Relaxed structures from a DFT study of interstitial O near the interface of amorphous HfO2 on amorphous InGaZnO4

They can include metastable forms and reference structures, such as a clean host or a free molecule. Learned potentials proposed many of the starting structures, and made any amorphous part.

A periodic cell (Ga20Hf40In20O161Zn20), relaxed in r2SCAN:
261
Lattice="11 0 0 0 11 0 0 0 26.3517" pbc="T T T"
O 7.84 0.974 0.044
Zn 6.578 5.358 0.126
O 6.058 8.306 0.129
In 1.772 9.319 0.175
O 5.246 10.991 0.448
O 4.509 5.447 0.514
Ga 0.913 4.311 0.722
O 3.446 8.19 0.655
In 9.589 2.087 0.911
O 10.442 5.595 0.936
Zn 5.247 1.967 1.019
O 0.283 7.95 1.085
O 7.647 9.719 1.569
Zn 7.072 7.668 1.753
In 4.809 9.528 1.814
O 0.784 10.278 1.813
In 1.902 1.03 1.907
O 7.225 5.506 1.884
In 9.748 9.565 1.853
Zn 7.269 0.565 2.044
O 0.741 2.813 1.972
O 1.91 5.331 1.975
O 3.674 2.123 2.223
In 3.701 6.546 2.195
Ga 9.055 5.492 2.276
O 8.907 7.474 2.327
O 6.623 2.396 2.355
Ga 0.696 6.74 2.441
O 9.279 0.798 2.629
O 9.25 3.644 2.714
O 5.37 7.746 2.819
O 3.206 10.42 2.834
Zn 3.004 3.755 2.918
Zn 6.223 4.175 2.95
O 2.023 7.791 3.13
O 5.855 10.843 3.39
O 4.54 4.868 3.505
Ga 1.614 9.576 3.573
Zn 4.238 0.901 3.731
O 10.521 5.916 3.658
In 0.138 3.823 3.809
Zn 8.153 2.434 3.857
O 10.423 9.297 3.93
O 1.249 0.617 4.088
In 9.199 7.609 4.537
In 10.224 0.381 4.603
O 2.03 3.978 4.595
O 7.724 6.028 4.615
In 5.832 7.193 4.793
Ga 6.863 10.391 4.829
O 7.349 8.672 4.949
O 6.787 3.289 5.028
O 3.712 6.816 4.977
O 8.192 0.702 5.212
O 10.248 2.612 5.222
O 3.764 1.71 5.406
O 2.09 9.427 5.438
In 3.671 4.808 5.575
Ga 7.295 4.814 5.92
In 2.039 0.617 6.09
Zn 5.449 2.168 6.069
Ga 3.031 8.014 6.137
O 6.008 0.092 6.325
O 5.664 5.591 6.35
O 9.963 7.527 6.497
O 10.986 10.743 6.504
O 4.801 8.474 6.713
Zn 0.432 8.806 6.789
Ga 10.665 3.055 6.962
Ga 7.76 0.981 7.083
O 0.106 4.771 7.437
O 8.371 4.89 7.419
O 1.867 7.444 7.428
Ga 4.904 10.149 7.469
O 1.024 1.918 7.622
O 3.296 4.483 7.596
Ga 9.791 6.101 7.598
O 6.489 2.255 7.702
Zn 5.573 6.961 7.745
O 3.163 10.715 7.707
O 9.214 2.167 7.773
Zn 1.769 5.618 8.109
O 8.479 10.589 8.055
In 10.417 0.393 8.448
O 7.216 7.271 8.697
O 0.612 9.54 8.845
In 7.821 3.461 8.936
O 5.768 10.416 9.045
Zn 2.051 2.272 9.171
Ga 4.223 4.524 9.273
O 4.527 6.432 9.269
O 10.279 6.681 9.338
In 7.578 9.195 9.263
Ga 2.397 9.992 9.258
Zn 5.52 1.387 9.447
O 3.958 2.665 9.56
O 6.116 4.468 10.018
O 3.664 8.897 9.997
O 2.411 5.395 10.118
Ga 10.912 8.34 10.083
O 2.173 0.459 10.294
O 7.195 1.951 10.287
O 10.107 0.924 10.416
Ga 3.165 7.138 10.545
O 9.048 3.965 10.587
In 6.344 6.591 10.562
O 9.286 9.038 10.61
Ga 9.647 5.693 10.782
O 1.359 2.749 10.949
O 1.409 7.907 11.082
O 6.503 8.775 11.096
Ga 4.93 9.837 11.109
O 5.081 0.663 11.317
In 8.329 0.641 11.377
Zn 0.664 0.598 11.564
In 3.406 1.827 11.582
Ga 1.715 4.404 11.641
O 8.195 6.429 11.621
Zn 6.762 3.321 11.71
O 0.014 5.218 11.909
O 4.554 6.744 11.884
O 3.508 3.909 12.14
In 9.879 3.225 12.444
In 8.588 8.439 12.558
O 0.287 9.946 12.575
O 4.224 9.404 12.778
O 7.942 2.162 12.897
Ga 4.47 5.222 12.885
Ga 1.061 8.322 12.97
O 8.109 10.497 13.049
O 6.194 4.523 13.138
O 10.787 1.547 13.19
O 2.654 0.995 13.328
O 10.395 7.476 13.361
O 2.014 6.686 13.457
Zn 5.51 8.233 13.478
O 1.185 3.908 13.577
Zn 7.768 5.781 13.697
O 7.212 7.611 13.834
O 9.393 4.595 13.98
Zn 10.273 10.72 13.963
Hf 0.226 5.712 14.128
Zn 3.292 10.304 14.164
Hf 1.438 2.112 14.454
Hf 7.449 0.975 14.644
O 4.258 5.513 14.712
O 1.845 8.85 14.746
O 5.676 2.264 15.057
Hf 2.981 7.117 15.275
O 4.692 8.215 15.307
Hf 5.676 4.239 15.389
O 9.001 10.907 15.419
O 0.684 0.322 15.536
O 8.449 2.365 15.746
O 7.345 5.209 15.659
O 6.107 10.837 15.716
O 2.892 2.632 15.816
O 1.64 5.627 15.839
O 0.105 2.818 15.904
O 10.196 6.022 15.905
O 3.382 10.727 16.062
Hf 9.181 4.282 16.195
Hf 4.524 1.282 16.503
Hf 10.037 1.185 16.612
Hf 1.273 9.711 16.703
Hf 5.801 9.059 16.764
O 7.486 8.082 16.917
O 2.373 7.835 17.133
O 10.779 8.258 17.131
O 5.377 4.285 17.322
Hf 1.75 3.367 17.438
Hf 0.581 6.406 17.454
O 10.852 4.331 17.654
O 10.428 10.595 17.848
O 5.056 7.407 17.887
O 5.831 1.473 18.026
O 8.282 4.637 17.959
Hf 6.716 6.123 18.142
Hf 9.012 8.769 18.13
O 3.451 2.302 18.238
O 9.313 2.002 18.332
O 2.22 10.23 18.33
O 1.01 1.909 18.517
O 2.085 5.15 18.546
O 5.07 9.92 18.526
O 7.925 10.413 18.587
Hf 3.512 8.486 18.998
Hf 5.196 3.228 19.134
O 8.09 7.19 19.181
Hf 9.771 3.826 19.319
O 10.56 6.105 19.326
Hf 2.522 0.839 19.611
Hf 6.264 0.249 19.75
Hf 9.591 0.444 19.655
O 5.814 5.305 19.689
O 1.625 7.761 19.678
O 9.944 8.864 19.981
O 6.81 2.516 20.156
O 4.516 1.28 20.334
Hf 1.367 5.753 20.378
O 0.435 0.173 20.588
O 8.591 4.808 20.574
O 4.22 7.578 20.626
O 2.939 9.934 20.603
O 4.101 3.863 20.743
O 0.418 4.001 20.671
O 9.597 2.243 20.821
Hf 9.24 6.734 20.908
O 8.057 0.168 20.952
Hf 0.754 9.117 21.029
O 2.218 1.986 21.283
O 5.932 9.917 21.426
Hf 4.655 5.733 21.566
Hf 0.345 2.214 21.838
Hf 7.505 3.517 21.76
O 0.158 7.01 21.756
O 7.835 7.818 21.848
O 2.532 5.92 22
Hf 4.054 2.348 22.245
O 6.492 5.198 22.279
Hf 4.12 9.277 22.254
Hf 7.82 9.768 22.412
O 2.045 8.691 22.6
O 10.022 9.507 22.555
O 4.019 0.259 22.825
O 6.096 2.354 22.813
O 8.983 5.688 22.878
O 4.997 7.451 23.057
O 4.148 4.281 23.192
O 0.506 0.801 23.413
O 8.549 2.983 23.424
O 0.318 3.398 23.465
Hf 1.528 6.959 23.456
Hf 7.271 6.686 23.557
O 8.492 0.082 23.999
O 3.001 2.108 24.064
O 7.253 8.687 24.141
Hf 10.354 10.384 24.35
Hf 9.712 4.442 24.367
O 6.117 0.128 24.46
O 3.912 9.354 24.535
Hf 7.149 1.882 24.582
O 0.101 6.023 24.614
O 5.813 5.905 24.814
O 2.947 6.342 24.767
Hf 4.127 0.432 24.851
O 0.596 8.615 24.872
Hf 1.143 2.047 24.956
Hf 3.983 4.298 25.154
Hf 4.553 7.525 25.206
O 8.478 6.259 25.308
O 5.066 2.458 25.501
O 7.147 3.596 25.777
Hf 7.229 9.956 25.804
O 10.762 0.769 25.912
O 10.796 3.357 25.902
Hf 10.154 7.263 25.894
O 9.281 9.206 25.917
O 8.578 3.597 25.986
O 2.271 3.654 25.977
O 2.39 0.426 26.099

A periodic cell (Ga20Hf40In20O161Zn20), relaxed in r2SCAN:
261
Lattice="11 0 0 0 11 0 0 0 26.3517" pbc="T T T"
O 7.874 1.074 0.043
O 6.007 8.421 0.107
In 1.643 9.323 0.254
O 4.33 5.744 0.445
O 5.161 0.088 0.464
O 9.649 5.683 0.715
O 3.373 8.28 0.661
Ga 1.155 4.148 0.819
In 9.54 2.216 0.877
Zn 5.217 2.019 0.966
O 0.069 5.663 0.951
O 10.975 8.06 1.16
O 7.655 9.786 1.479
Zn 6.969 7.623 1.623
O 7.074 5.513 1.716
In 4.779 9.57 1.798
In 1.935 1.026 1.936
In 9.675 9.608 1.942
O 0.736 10.329 1.878
Zn 7.257 0.599 2.029
O 0.74 2.765 2.052
O 1.98 5.241 2.202
In 3.635 6.59 2.237
O 3.7 2.148 2.254
O 6.618 2.427 2.33
Ga 0.638 6.782 2.451
O 8.671 7.548 2.54
Ga 8.756 5.596 2.596
O 9.233 0.911 2.657
O 9.216 3.739 2.697
Zn 6.095 4.185 2.763
O 5.32 7.78 2.805
O 3.2 10.438 2.883
Zn 3.033 3.71 3.099
O 1.957 7.857 3.06
O 5.886 10.833 3.391
O 4.562 4.907 3.566
Ga 1.574 9.628 3.617
Zn 4.277 0.898 3.75
O 10.469 5.981 3.663
Zn 8.13 2.467 3.812
In 0.133 3.909 3.805
O 10.372 9.366 3.991
O 1.247 0.631 4.127
O 7.77 5.923 4.483
In 10.213 0.466 4.626
In 9.148 7.701 4.628
O 1.993 3.939 4.735
In 5.78 7.161 4.737
Ga 6.842 10.367 4.868
O 3.644 6.836 4.975
O 6.816 3.215 5.08
O 7.261 8.627 5.083
O 10.229 2.678 5.209
O 8.186 0.65 5.251
O 3.764 1.722 5.404
O 2.05 9.424 5.465
In 3.651 4.845 5.627
Ga 7.303 4.781 5.869
In 2.035 0.654 6.115
Zn 5.444 2.159 6.088
Ga 3.005 8.026 6.177
O 5.975 0.092 6.342
O 5.701 5.64 6.295
O 9.936 7.567 6.547
O 10.979 10.792 6.529
O 4.76 8.471 6.748
Zn 0.418 8.849 6.82
Ga 10.664 3.092 6.954
Ga 7.754 0.995 7.093
O 8.348 4.915 7.391
O 0.085 4.804 7.463
O 1.837 7.458 7.463
Ga 4.884 10.147 7.494
O 1.023 1.966 7.63
O 3.304 4.523 7.631
Ga 9.763 6.123 7.629
O 6.474 2.252 7.727
Zn 5.598 6.973 7.74
O 3.148 10.734 7.72
O 9.209 2.196 7.763
Zn 1.749 5.635 8.148
O 8.471 10.624 8.097
In 10.412 0.436 8.466
O 7.238 7.273 8.7
In 7.816 3.482 8.928
O 0.598 9.57 8.863
O 5.758 10.42 9.063
Zn 2.043 2.303 9.187
Ga 4.223 4.547 9.308
O 4.541 6.458 9.273
In 7.576 9.202 9.268
Ga 2.385 10.014 9.273
O 10.272 6.706 9.359
Zn 5.519 1.404 9.452
O 3.954 2.686 9.574
O 6.116 4.485 10.026
O 3.656 8.918 10.003
O 2.423 5.413 10.138
Ga 10.906 8.368 10.101
O 2.169 0.485 10.301
O 7.197 1.973 10.284
O 10.109 0.966 10.433
O 9.047 3.988 10.576
In 6.348 6.604 10.569
Ga 3.171 7.16 10.553
O 9.277 9.063 10.622
Ga 9.646 5.711 10.797
O 1.354 2.775 10.963
O 1.409 7.92 11.084
O 6.497 8.775 11.095
Ga 4.936 9.855 11.104
O 5.086 0.682 11.324
In 8.32 0.648 11.363
Zn 0.668 0.62 11.578
In 3.41 1.844 11.59
O 8.194 6.443 11.635
Zn 6.763 3.333 11.711
Ga 1.72 4.423 11.664
O 0.014 5.228 11.917
O 4.557 6.758 11.892
O 3.513 3.923 12.151
In 9.875 3.227 12.43
In 8.581 8.452 12.567
O 0.277 9.948 12.556
O 4.23 9.421 12.775
O 7.938 2.169 12.886
Ga 4.475 5.237 12.894
Ga 1.061 8.327 12.97
O 8.054 10.502 13.023
O 6.197 4.532 13.143
O 10.78 1.558 13.198
O 2.64 1.006 13.322
O 2.016 6.684 13.447
O 10.393 7.487 13.366
Zn 5.512 8.25 13.477
O 1.185 3.917 13.592
Zn 7.767 5.79 13.713
O 7.211 7.622 13.848
O 9.393 4.596 13.975
Zn 10.28 10.719 13.951
Hf 0.222 5.72 14.13
Zn 3.288 10.316 14.154
Hf 1.434 2.12 14.464
Hf 7.419 0.965 14.614
O 4.262 5.515 14.721
O 1.849 8.852 14.731
O 5.651 2.251 15.047
Hf 2.986 7.127 15.267
O 4.699 8.22 15.309
Hf 5.674 4.227 15.39
O 8.97 10.879 15.376
O 0.671 0.316 15.504
O 8.426 2.355 15.71
O 7.345 5.198 15.666
O 6.09 10.826 15.71
O 2.883 2.625 15.834
O 1.642 5.647 15.83
O 0.091 2.797 15.92
O 10.19 6.012 15.908
O 3.346 10.737 16.051
Hf 9.185 4.262 16.187
Hf 4.521 1.265 16.51
Hf 10 1.158 16.562
Hf 1.291 9.731 16.7
Hf 5.836 9.035 16.76
O 7.503 8.021 16.912
O 2.39 7.849 17.128
O 10.793 8.255 17.112
O 5.377 4.267 17.319
Hf 0.588 6.41 17.443
Hf 1.76 3.355 17.468
O 10.873 4.332 17.652
O 10.474 10.599 17.798
O 5.076 7.399 17.889
O 5.851 1.471 18.02
O 8.295 4.603 17.951
Hf 6.732 6.1 18.13
Hf 9.025 8.74 18.117
O 3.462 2.27 18.247
O 9.313 1.964 18.288
O 2.234 10.254 18.333
O 5.079 9.917 18.495
O 7.934 10.382 18.518
O 1.016 1.973 18.633
O 2.097 5.143 18.553
Hf 3.526 8.488 18.986
Hf 5.212 3.214 19.143
O 8.102 7.177 19.194
Hf 9.805 3.756 19.29
O 10.564 6.134 19.306
Hf 9.658 0.394 19.625
Hf 6.293 0.239 19.714
Hf 2.549 0.833 19.653
O 5.81 5.287 19.672
O 1.637 7.766 19.666
O 9.96 8.976 19.945
O 6.832 2.525 20.163
O 4.551 1.262 20.35
Hf 1.355 5.763 20.367
O 8.619 4.765 20.523
O 0.508 0.166 20.594
O 4.229 7.569 20.629
O 2.98 9.91 20.592
O 9.691 2.177 20.745
O 0.399 4.029 20.716
O 4.125 3.817 20.765
O 8.077 0.171 20.883
Hf 9.233 6.663 20.904
Hf 0.776 9.119 21.015
O 2.258 1.982 21.349
O 5.963 9.892 21.385
Hf 4.619 5.695 21.558
Hf 7.52 3.554 21.75
O 0.124 7.023 21.731
Hf 0.375 2.218 21.847
O 7.905 7.825 21.851
O 2.505 5.92 21.989
O 6.457 5.203 22.249
Hf 4.162 9.205 22.226
Hf 4.11 2.306 22.293
Hf 7.865 9.79 22.36
O 10.043 9.557 22.541
O 2.053 8.677 22.582
O 4.047 0.187 22.801
O 6.141 2.427 22.859
O 8.875 5.582 22.875
O 5.033 7.353 23.068
O 4.122 4.261 23.203
O 8.701 2.871 23.255
O 0.593 0.813 23.424
Hf 1.49 6.966 23.45
O 0.399 3.387 23.515
Hf 7.148 6.756 23.498
O 8.46 0.129 23.963
O 7.096 8.819 24.04
O 3.196 2.034 24.203
Hf 9.73 4.381 24.312
Hf 10.349 10.439 24.333
O 10.97 6.082 24.529
O 3.926 9.253 24.49
O 6.077 0.341 24.567
Hf 7.267 2.022 24.584
O 2.9 6.339 24.705
Hf 4.087 0.225 24.839
O 5.821 5.804 24.88
O 0.59 8.666 24.881
Hf 1.202 2.034 24.987
Hf 4.099 4.361 25.172
O 8.295 6.573 25.213
Hf 4.517 7.424 25.327
O 8.25 3.646 25.6
O 5.555 2.994 25.673
Hf 7.227 10.038 25.734
Hf 10.04 7.363 25.8
O 9.22 9.279 25.769
O 10.758 0.822 25.889
O 10.829 3.393 25.97
O 2.427 3.532 26.048
O 2.362 0.382 26.127
Zn 7.074 5.079 26.196

A periodic cell (Ga20Hf40In20O161Zn20, charge +1, net moment 1 μB), relaxed in r2SCAN:
261
Lattice="11 0 0 0 11 0 0 0 26.3517" pbc="T T T"
O 7.886 1.125 0.003
O 6.042 8.423 0.132
O 7.992 3.955 0.214
Zn 6.265 4.926 0.285
In 1.722 9.326 0.26
O 5.161 0.122 0.469
O 4.41 5.689 0.495
Ga 0.777 4.336 0.714
O 3.424 8.244 0.675
O 10.375 5.639 0.93
Zn 5.186 2.051 1.044
In 9.572 2.114 0.979
O 0.187 7.999 1.125
O 7.645 9.815 1.516
Zn 6.966 7.628 1.699
In 4.783 9.594 1.817
O 0.718 10.321 1.848
In 1.842 1.06 1.947
O 7.046 5.527 1.934
In 9.697 9.565 1.878
O 0.624 2.827 1.955
O 1.831 5.353 1.964
Zn 7.229 0.625 2.052
O 3.59 2.171 2.225
Ga 8.937 5.524 2.239
In 3.616 6.623 2.296
O 8.778 7.479 2.325
Ga 0.618 6.755 2.447
O 6.542 2.395 2.456
O 9.226 0.842 2.677
O 9.168 3.696 2.718
O 5.322 7.808 2.832
O 3.157 10.456 2.84
Zn 2.912 3.801 2.915
Zn 6.178 4.163 3.138
O 1.942 7.826 3.123
O 5.814 10.851 3.388
O 4.453 4.884 3.506
Ga 1.566 9.614 3.595
Zn 4.214 0.948 3.725
O 10.433 5.956 3.652
In 0.053 3.876 3.821
Zn 8.132 2.445 3.915
O 10.353 9.307 3.94
O 1.196 0.645 4.107
In 10.174 0.389 4.631
O 1.944 4.02 4.595
O 7.655 6.05 4.623
In 9.135 7.62 4.553
In 5.785 7.246 4.809
Ga 6.814 10.42 4.84
O 3.653 6.848 4.94
O 7.309 8.706 4.973
O 6.733 3.337 5.051
O 8.142 0.725 5.235
O 10.169 2.644 5.22
O 3.716 1.754 5.396
O 2.047 9.452 5.441
In 3.6 4.838 5.578
Ga 7.238 4.86 5.957
In 2.005 0.641 6.103
Zn 5.386 2.191 6.105
Ga 2.983 8.032 6.131
O 5.95 0.118 6.328
O 5.598 5.633 6.349
O 9.914 7.543 6.508
O 10.949 10.756 6.516
O 4.758 8.485 6.699
Zn 0.385 8.816 6.81
Ga 10.618 3.074 6.965
Ga 7.716 0.996 7.105
O 0.063 4.789 7.437
O 8.33 4.909 7.434
O 1.826 7.449 7.416
Ga 4.864 10.156 7.473
O 0.985 1.941 7.617
O 3.254 4.498 7.595
Ga 9.752 6.12 7.614
O 6.451 2.277 7.707
O 3.125 10.724 7.707
O 9.177 2.18 7.781
Zn 5.527 6.988 7.76
Zn 1.726 5.628 8.124
O 8.444 10.605 8.068
In 10.384 0.408 8.46
O 7.186 7.276 8.69
O 0.581 9.55 8.848
In 7.791 3.475 8.948
O 5.739 10.42 9.041
Zn 2.013 2.283 9.174
Ga 4.186 4.532 9.279
O 4.498 6.438 9.278
O 10.256 6.691 9.349
In 7.55 9.197 9.264
Ga 2.367 9.998 9.263
Zn 5.489 1.393 9.45
O 3.926 2.672 9.551
O 6.087 4.474 10.028
O 3.638 8.902 9.993
O 2.388 5.397 10.121
Ga 10.887 8.353 10.094
O 2.146 0.47 10.29
O 7.166 1.955 10.281
O 10.085 0.946 10.425
O 9.024 3.973 10.594
In 6.327 6.591 10.564
Ga 3.146 7.143 10.556
O 9.258 9.054 10.612
Ga 9.631 5.697 10.793
O 1.336 2.755 10.959
O 1.391 7.91 11.078
O 6.475 8.772 11.092
Ga 4.907 9.839 11.104
O 5.057 0.665 11.315
In 8.299 0.637 11.362
Zn 0.645 0.611 11.568
In 3.386 1.833 11.578
Ga 1.703 4.409 11.65
O 8.179 6.437 11.626
Zn 6.747 3.326 11.713
O 0 5.215 11.916
O 4.543 6.743 11.891
O 3.499 3.912 12.136
In 9.861 3.218 12.44
In 8.573 8.443 12.56
O 0.274 9.943 12.557
O 4.21 9.399 12.777
O 7.925 2.159 12.885
Ga 4.464 5.218 12.89
Ga 1.056 8.323 12.965
O 8.058 10.495 13.03
O 10.775 1.55 13.205
O 6.19 4.522 13.152
O 2.643 1 13.326
O 2.013 6.685 13.44
O 10.387 7.481 13.361
Zn 5.506 8.233 13.465
O 1.183 3.912 13.591
Zn 7.764 5.786 13.711
O 7.206 7.615 13.847
O 9.387 4.592 13.982
Zn 10.273 10.706 13.951
Hf 0.223 5.719 14.121
Zn 3.28 10.311 14.151
Hf 1.434 2.116 14.458
Hf 7.426 0.96 14.616
O 4.259 5.503 14.719
O 1.849 8.847 14.736
O 5.661 2.25 15.061
Hf 2.993 7.124 15.258
O 4.713 8.204 15.311
Hf 5.678 4.228 15.391
O 8.97 10.864 15.386
O 0.678 0.304 15.513
O 8.441 2.347 15.704
O 7.348 5.2 15.681
O 6.093 10.825 15.719
O 2.889 2.604 15.839
O 1.655 5.644 15.822
O 0.101 2.784 15.927
O 10.203 6.009 15.908
O 3.357 10.718 16.058
Hf 9.199 4.256 16.182
Hf 4.532 1.25 16.511
Hf 10.009 1.145 16.557
Hf 1.32 9.727 16.702
Hf 5.846 9.03 16.752
O 7.527 8.046 16.905
O 2.414 7.843 17.132
O 10.817 8.253 17.121
O 5.392 4.279 17.332
Hf 0.612 6.404 17.431
Hf 1.776 3.342 17.467
O 10.901 4.333 17.64
O 10.486 10.594 17.821
O 5.103 7.398 17.903
O 5.866 1.464 18.029
O 8.321 4.603 17.952
Hf 6.758 6.094 18.118
Hf 9.049 8.748 18.11
O 9.338 1.98 18.278
O 3.483 2.263 18.254
O 2.258 10.249 18.35
O 2.131 5.127 18.547
O 5.114 9.917 18.51
O 7.97 10.396 18.551
O 1.038 1.976 18.661
Hf 3.563 8.49 18.994
Hf 5.229 3.211 19.134
O 8.134 7.172 19.165
Hf 9.839 3.78 19.284
O 10.618 6.111 19.313
Hf 9.67 0.425 19.619
Hf 6.319 0.246 19.721
Hf 2.57 0.833 19.659
O 5.866 5.287 19.696
O 1.689 7.757 19.685
O 9.984 8.875 19.973
O 6.856 2.503 20.152
O 4.571 1.265 20.367
Hf 1.41 5.745 20.361
O 8.646 4.786 20.518
O 0.507 0.155 20.606
O 4.29 7.595 20.65
O 3.01 9.919 20.609
O 9.704 2.198 20.725
O 0.435 4.025 20.732
O 4.169 3.827 20.767
O 8.119 0.15 20.915
Hf 9.282 6.712 20.869
Hf 0.81 9.107 21.012
O 2.278 1.976 21.373
O 5.988 9.914 21.436
Hf 4.707 5.718 21.559
Hf 7.554 3.549 21.705
Hf 0.386 2.217 21.842
O 0.194 7.011 21.753
O 7.886 7.79 21.844
O 2.584 5.93 21.979
Hf 4.192 9.227 22.239
Hf 4.129 2.321 22.29
O 6.526 5.189 22.307
Hf 7.897 9.726 22.348
O 2.092 8.7 22.597
O 10.079 9.514 22.563
O 4.024 0.234 22.848
O 9.001 5.648 22.803
O 6.184 2.381 22.853
O 5.069 7.375 23.099
O 8.791 2.863 23.174
O 4.163 4.263 23.178
O 0.594 0.814 23.444
Hf 1.574 6.968 23.419
O 0.468 3.408 23.491
Hf 7.269 6.696 23.584
O 8.522 0.093 23.956
O 7.241 8.752 24.107
Hf 9.812 4.473 24.199
O 3.25 2.152 24.308
Hf 10.423 10.378 24.348
Hf 7.401 1.815 24.414
O 3.956 9.273 24.515
O 6.111 0.264 24.557
O 0.162 6.023 24.598
O 2.964 6.31 24.734
Hf 4.101 0.25 24.876
O 5.917 5.886 24.947
O 0.631 8.641 24.881
Hf 1.151 2.043 25.011
Hf 3.863 4.309 25.108
O 8.069 3.708 25.214
O 8.558 6.392 25.194
Hf 4.584 7.437 25.298
Hf 10.177 7.288 25.847
Hf 7.27 9.99 25.785
O 10.768 0.789 25.912
O 5.403 3.197 25.87
O 10.591 3.35 25.888
O 9.294 9.253 25.874
O 2.136 3.686 25.99
O 2.355 0.39 26.101
